{"formula": "Ba1 Co1 Ga1 N2", "sg": "No. 1", "xc": "r²SCAN", "density [g/cm³]": 5.71, "energy above competing phases [meV/atom]": 84, "cohesive energy [eV/atom]": 4.35, "states at Fermi level [per eV per atom]": 0.06}
{"formula": "Mo3CrRh11Pt", "sg": "Amm2", "xc": "r²SCAN", "density [g/cm³]": 12.36, "energy above competing phases [meV/atom]": 33}
{"formula": "Al4 C2 Si1", "sg": "No. 143", "xc": "r²SCAN", "density [g/cm³]": 2.84, "energy above competing phases [meV/atom]": 108, "cohesive energy [eV/atom]": 4.95, "states at Fermi level [per eV per atom]": 0.15}
{"formula": "B6C2F12", "sg": "R-3", "xc": "rev-vdW-DF2", "density [g/cm³]": 2.08, "energy above competing phases [meV/atom]": 38}
{"formula": "Nb2 O3 V1", "sg": "No. 123", "xc": "r2SCAN+rVV10", "density [g/cm³]": 6.69, "energy above competing phases [meV/atom]": 39, "cohesive energy [eV/atom]": 6.74, "states at Fermi level [per eV per atom]": 0.44}
{"formula": "Bi1 Nb1 Sn2", "sg": "No. 12", "xc": "r2SCAN+rVV10", "density [g/cm³]": 8.79, "energy above competing phases [meV/atom]": 67, "cohesive energy [eV/atom]": 4.11, "states at Fermi level [per eV per atom]": 0.50}
{"formula": "BaNi2Al", "sg": "Cmmm", "xc": "r²SCAN", "density [g/cm³]": 5.34, "cohesive energy [eV/atom]": 3.94, "states at Fermi level [per eV per atom]": 0.683}
{"formula": "Al1 Hf3 Mn1 O1 Ru1", "sg": "No. 216", "xc": "r²SCAN", "density [g/cm³]": 11.35, "energy above competing phases [meV/atom]": 57, "cohesive energy [eV/atom]": 6.19, "states at Fermi level [per eV per atom]": 0.56}
{"formula": "Au2 F6 O2", "sg": "No. 20", "xc": "r2SCAN+rVV10", "density [g/cm³]": 5.58, "energy above competing phases [meV/atom]": 23, "cohesive energy [eV/atom]": 2.78}
{"formula": "HfTi4N", "sg": "C2/c", "xc": "r²SCAN", "density [g/cm³]": 6.72, "energy above competing phases [meV/atom]": 50, "cohesive energy [eV/atom]": 5.68, "states at Fermi level [per eV per atom]": 0.60}
{"formula": "Mn2 Ni3 Si3", "sg": "No. 11", "xc": "r²SCAN", "density [g/cm³]": 6.39, "energy above competing phases [meV/atom]": 43, "cohesive energy [eV/atom]": 4.78, "states at Fermi level [per eV per atom]": 0.30}
{"formula": "Cr2S3", "sg": "R-3c", "xc": "r2SCAN+rVV10", "density [g/cm³]": 3.93, "cohesive energy [eV/atom]": 4.40, "measured": "Cr2S3 (phase not stated): density 3.77 g/cm³ (292 K), cohesive energy 4.05 eV per atom (heats of formation)"}
{"formula": "Bi2 O1 Ta2", "sg": "No. 4", "xc": "r2SCAN+rVV10", "density [g/cm³]": 11.49, "energy above competing phases [meV/atom]": 90, "cohesive energy [eV/atom]": 5.73, "states at Fermi level [per eV per atom]": 0.46}
{"formula": "Ga1 La2 Sb3", "sg": "No. 62", "case": "non-spin-polarized", "xc": "r2SCAN+rVV10", "density [g/cm³]": 6.58, "cohesive energy [eV/atom]": 4.30, "states at Fermi level [per eV per atom]": 0.047}
{"formula": "CaPt3P2F2", "sg": "C2/m", "xc": "r²SCAN", "density [g/cm³]": 9.43, "energy above competing phases [meV/atom]": 125, "cohesive energy [eV/atom]": 5.27}
{"formula": "LiNbO3-type FeInO3", "xc": "r2SCAN+U", "density [g/cm³]": 6.40, "energy above competing phases [meV/atom]": 35}
{"formula": "YRh(BO3)2", "sg": "P-3", "xc": "r²SCAN", "density [g/cm³]": 4.39, "energy above competing phases [meV/atom]": 162, "cohesive energy [eV/atom]": 6.30}
{"formula": "Hg1 Ni2 O3", "sg": "No. 166", "xc": "r2SCAN+U", "density [g/cm³]": 8.82, "energy above competing phases [meV/atom]": 24}
{"formula": "Ti3Ag2Ge3", "sg": "P4/mmm", "xc": "r²SCAN", "density [g/cm³]": 7.04, "energy above competing phases [meV/atom]": 335, "cohesive energy [eV/atom]": 4.09, "states at Fermi level [per eV per atom]": 0.61}
{"formula": "Al1 In1 Se3", "sg": "No. 36", "xc": "r2SCAN+rVV10", "density [g/cm³]": 4.90, "cohesive energy [eV/atom]": 3.74}
{"formula": "As3 Co1 Cu2 Ge1", "sg": "No. 12", "xc": "r2SCAN+rVV10", "density [g/cm³]": 7.33, "energy above competing phases [meV/atom]": 103, "cohesive energy [eV/atom]": 3.86, "states at Fermi level [per eV per atom]": 0.21}
{"formula": "BiMoS3", "sg": "Pma2", "xc": "r2SCAN+rVV10", "density [g/cm³]": 6.19, "energy above competing phases [meV/atom]": 79, "cohesive energy [eV/atom]": 4.22, "states at Fermi level [per eV per atom]": 0.20}
{"formula": "Al1 B3 Ga2", "sg": "No. 12", "xc": "r²SCAN", "density [g/cm³]": 4.38, "energy above competing phases [meV/atom]": 86, "cohesive energy [eV/atom]": 4.59, "states at Fermi level [per eV per atom]": 0.22}
{"formula": "Si3 V1 W4", "sg": "No. 140", "xc": "r²SCAN", "density [g/cm³]": 13.00, "energy above competing phases [meV/atom]": -14, "cohesive energy [eV/atom]": 6.62, "states at Fermi level [per eV per atom]": 0.45}
{"formula": "In1 N4 Y3", "sg": "No. 63", "xc": "r²SCAN", "density [g/cm³]": 6.18, "energy above competing phases [meV/atom]": 54, "cohesive energy [eV/atom]": 5.68}
{"formula": "As1 In1 Se3", "sg": "No. 62", "xc": "r2SCAN+rVV10", "density [g/cm³]": 5.42, "cohesive energy [eV/atom]": 3.14}
{"formula": "Al1 Cr1 N5 Sc3", "sg": "No. 8", "xc": "r²SCAN", "density [g/cm³]": 4.43, "energy above competing phases [meV/atom]": 37, "cohesive energy [eV/atom]": 6.09, "states at Fermi level [per eV per atom]": 0.05}
{"formula": "B4 Mo4 Rh1", "sg": "No. 12", "xc": "r²SCAN", "density [g/cm³]": 9.09, "energy above competing phases [meV/atom]": 32, "cohesive energy [eV/atom]": 6.32, "states at Fermi level [per eV per atom]": 0.43}
{"formula": "As2 Mg1 O6", "sg": "No. 162", "xc": "r2SCAN+U", "density [g/cm³]": 5.00}
{"formula": "Ba2MnAlN3", "sg": "Cmce", "xc": "r²SCAN", "density [g/cm³]": 5.27, "energy above competing phases [meV/atom]": 127, "cohesive energy [eV/atom]": 4.50}
{"formula": "Cr1 O6 Pt2 Ti1", "sg": "No. 10", "xc": "r2SCAN+U", "density [g/cm³]": 8.09, "energy above competing phases [meV/atom]": 112, "states at Fermi level [per eV per atom]": 0.04}
{"formula": "Cr2SnTe5", "sg": "P63/mmc", "xc": "r2SCAN+rVV10", "density [g/cm³]": 6.56, "energy above competing phases [meV/atom]": 151, "cohesive energy [eV/atom]": 3.14, "states at Fermi level [per eV per atom]": 0.46}